the surface step WOCl4* + SiI3* → WOCl3* + SiClI3* on the silicon-terminated (112) face of tetragonal WSi2 was studied in harmonic transition-state theory on r2SCAN+rVV10//rev-vdW-DF2 (remark: the same calculation in rev-vdW-DF2 missed its lab check on barriers; close to its periodic image, so may depend on the cell's size; the barrier may be far too high, as the path may not begin at the reactant's lowest pose; only an estimate, as no saddle converged; further bonds break past the saddle), where its log10 of the forward rate constant in s⁻¹ (200 °C, per site at unit coverages) equals 2.7, its log10 of the forward rate constant in s⁻¹ (300 °C, per site at unit coverages) equals 4.5 and its log10 of the forward rate constant in s⁻¹ (400 °C, per site at unit coverages) equals 5.8.

the reaction AlCl3* → AlCl2* + Cl* on Mo(321) was studied in harmonic transition-state theory on optB88-vdW//rev-vdW-DF2 (remark: the same calculation in rev-vdW-DF2 missed its lab check on barriers; it probably has a faster way to split), where its log10 of the forward rate constant in s⁻¹ (200 °C) equals 11.0, its log10 of the forward rate constant in s⁻¹ (300 °C) equals 11.3, its log10 of the forward rate constant in s⁻¹ (400 °C) equals 11.5, its log10 of the backward rate constant in s⁻¹ (300 °C, per site at unit coverages) equals 4.9 and its log10 of the reaction probability per collision from the gas (300 °C) equals 0.0.

Within harmonic transition-state theory on optB88-vdW//rev-vdW-DF2, the reaction Al(CH3)3* → Al(CH3)2* + CH3* on Al/Ni-terminated NiAl(110) precovered with 7.5 Cl per nm² (in-plane cell area 0.94 nm²) (remark: the same calculation in rev-vdW-DF2 missed its lab check on clean surfaces' barriers) is found to have a log10 of the forward rate constant in s⁻¹ (200 °C) of 1.9, a log10 of the forward rate constant in s⁻¹ (300 °C) of 3.4, a log10 of the forward rate constant in s⁻¹ (400 °C) of 4.4 and a log10 of the reaction probability per collision from the gas (300 °C, if the layer doesn't block it) of -7.4.

the reaction Mo(OH)* → Mo* + OH* on Mo/Si-terminated tetragonal MoSi2(110) was studied in harmonic transition-state theory on optB88-vdW//rev-vdW-DF2 (remark: the same calculation in rev-vdW-DF2 missed its lab check on barriers), where its log10 of the forward rate constant in s⁻¹ (200 °C) equals 2.2, its log10 of the forward rate constant in s⁻¹ (300 °C) equals 3.9, its log10 of the forward rate constant in s⁻¹ (400 °C) equals 5.0 and its log10 of the backward rate constant in s⁻¹ (300 °C, per site at unit coverages) equals 10.7.

Within harmonic transition-state theory on rev-vdW-DF2, CH2NH* dissociation to CH2N* + H* at the (10-15) surface of ruthenium (remark: this method missed its lab check on barriers) is found to have a log10 of the forward rate constant in s⁻¹ (200 °C) of 3.7, a log10 of the forward rate constant in s⁻¹ (300 °C) of 5.4, a log10 of the forward rate constant in s⁻¹ (400 °C) of 6.6, a log10 of the backward rate constant in s⁻¹ (300 °C, per site at unit coverages) of 1.2 and a log10 of the reaction probability per collision from the gas (300 °C) of 0.0.

Within harmonic transition-state theory on optB88-vdW//rev-vdW-DF2, the reaction RuH2* + H* → RuH* + H2* on Ru/Si-terminated CsCl-type RuSi(110) (remark: the same calculation in rev-vdW-DF2 missed its lab check on barriers; the path may rise further; only an estimate, as no saddle converged) is found to have a log10 of the forward rate constant in s⁻¹ (200 °C, per site at unit coverages) of 6.2, a log10 of the forward rate constant in s⁻¹ (300 °C, per site at unit coverages) of 7.3, a log10 of the forward rate constant in s⁻¹ (400 °C, per site at unit coverages) of 8.1 and a log10 of the backward rate constant in s⁻¹ (300 °C, per site at unit coverages) of 12.0.

Within harmonic transition-state theory on optB88-vdW//rev-vdW-DF2, the reaction Al(acac)(CH3)* → Al(acac)* + CH3* on Rh(211) (acac: acetylacetonate) (remark: the same calculation in rev-vdW-DF2 missed its lab check on barriers) is found to have a log10 of the forward rate constant in s⁻¹ (200 °C) of 12.3, a log10 of the forward rate constant in s⁻¹ (300 °C) of 12.5, a log10 of the forward rate constant in s⁻¹ (400 °C) of 12.6 and a log10 of the backward rate constant in s⁻¹ (300 °C, per site at unit coverages) of 8.3.

the elementary step CH3CHCH2* + * → CH3CHCH* + H* on Al3Ti(110) with Al termination was studied in harmonic transition-state theory on rev-vdW-DF2 (remark: this method missed its lab check on barriers), where its log10 of the forward rate constant in s⁻¹ (200 °C) equals 5.6, its log10 of the forward rate constant in s⁻¹ (300 °C) equals 7.0, its log10 of the forward rate constant in s⁻¹ (400 °C) equals 7.9, its log10 of the backward rate constant in s⁻¹ (300 °C, per site at unit coverages) equals 6.2 and its log10 of the reaction probability per collision from the gas (300 °C) equals -7.2.

the reaction CH3NC(CH3)NCH* + O* → CH3NC(CH3)NC* + OH* on Cu(111) was studied in harmonic transition-state theory on optB88-vdW//rev-vdW-DF2 (remark: the same calculation in rev-vdW-DF2 missed its lab check on barriers), where its log10 of the forward rate constant in s⁻¹ (200 °C, per site at unit coverages) equals 5.8, its log10 of the forward rate constant in s⁻¹ (300 °C, per site at unit coverages) equals 7.1, its log10 of the forward rate constant in s⁻¹ (400 °C, per site at unit coverages) equals 8.0 and its log10 of the backward rate constant in s⁻¹ (300 °C, per site at unit coverages) equals 2.8.

Within harmonic transition-state theory on RPBE//rev-vdW-DF2, the step Ir(CH2CHCH2)* + O* ⟶ CH2CH(CH2)O* + Ir* on the Ir(211) slab (remark: the saddle is only one stage's, and another may be higher; DFT didn't follow the whole path) is found to have a log10 of the forward rate constant in s⁻¹ (200 °C, per site at unit coverages) of -15.6, a log10 of the forward rate constant in s⁻¹ (300 °C, per site at unit coverages) of -10.7, a log10 of the forward rate constant in s⁻¹ (400 °C, per site at unit coverages) of -7.2 and a log10 of the backward rate constant in s⁻¹ (300 °C, per site at unit coverages) of 3.2.

the reaction NiCl* → Ni* + Cl* on Ni/Si-terminated NiSi(111) was studied in harmonic transition-state theory on optB88-vdW//rev-vdW-DF2 (remark: the same calculation in rev-vdW-DF2 missed its lab check on barriers; the saddle has no imaginary mode on a rigid slab; the surface itself rearranges; the barrier may be too low, as DFT didn't follow the whole path), where its log10 of the forward rate constant in s⁻¹ (200 °C) equals 6.0, its log10 of the forward rate constant in s⁻¹ (300 °C) equals 7.2, its log10 of the forward rate constant in s⁻¹ (400 °C) equals 8.0 and its log10 of the backward rate constant in s⁻¹ (300 °C, per site at unit coverages) equals 5.5.

the SiClI3(a) → SiI3(a) + Cl(a) step on the C49-TiSi2(021) slab terminated by Si (bulk cell with a < c < b) was studied in harmonic transition-state theory on optB88-vdW//rev-vdW-DF2 (remark: the same calculation in rev-vdW-DF2 missed its lab check on barriers; the path may rise further; only an estimate, as no saddle converged; further bonds break past the saddle), where its log10 of the forward rate constant in s⁻¹ (200 °C) equals 10.1, its log10 of the forward rate constant in s⁻¹ (300 °C) equals 10.5, its log10 of the forward rate constant in s⁻¹ (400 °C) equals 10.7 and its log10 of the reaction probability per collision from the gas (300 °C) equals -1.0.

the reaction CuI* + H* → Cu* + HI* on Al-terminated θ-CuAl2(001) was studied in harmonic transition-state theory on optB88-vdW//rev-vdW-DF2 (remark: the same calculation in rev-vdW-DF2 missed its lab check on barriers; a lower path, on which other bonds change too, may exist; only an estimate, as no saddle converged), where its log10 of the forward rate constant in s⁻¹ (200 °C, per site at unit coverages) equals -6.8, its log10 of the forward rate constant in s⁻¹ (300 °C, per site at unit coverages) equals -3.3 and its log10 of the forward rate constant in s⁻¹ (400 °C, per site at unit coverages) equals -0.9.

the elementary step MoCl3* + * → MoCl2* + Cl* on Mo3Si(110) with Si termination was studied in harmonic transition-state theory on RPBE//rev-vdW-DF2 (remark: no saddle was found on the path), where its log10 of the forward rate constant in s⁻¹ (200 °C) equals 11.2, its log10 of the forward rate constant in s⁻¹ (300 °C) equals 11.6, its log10 of the forward rate constant in s⁻¹ (400 °C) equals 12.0 and its log10 of the backward rate constant in s⁻¹ (300 °C, per site at unit coverages) equals 11.1.

the elementary step CH2NH2* → CH2* + NH2* on CoAl(110) with mixed Al/Co termination was studied in harmonic transition-state theory on rev-vdW-DF2 (remark: this method missed its lab check on barriers), where its log10 of the forward rate constant in s⁻¹ (200 °C) equals 7.1, its log10 of the forward rate constant in s⁻¹ (300 °C) equals 8.3, its log10 of the forward rate constant in s⁻¹ (400 °C) equals 9.1 and its log10 of the backward rate constant in s⁻¹ (300 °C, per site at unit coverages) equals 3.8.

the reaction NHNH* → 2 NH* on N-terminated ε-TaN(10-11) was studied in harmonic transition-state theory on r2SCAN+rVV10//rev-vdW-DF2 (remark: the same calculation in rev-vdW-DF2 missed its lab check on barriers), where its log10 of the forward rate constant in s⁻¹ (200 °C) equals 4.9, its log10 of the forward rate constant in s⁻¹ (300 °C) equals 6.5, its log10 of the forward rate constant in s⁻¹ (400 °C) equals 7.5, its log10 of the backward rate constant in s⁻¹ (300 °C, per site at unit coverages) equals -13.0 and its log10 of the reaction probability per collision from the gas (300 °C) equals 0.0.